- LaYPt4Si4 (space group Cmmm), +1% uniaxial strain along [100]: DFT-PBEsol V/N 18 Å³/atom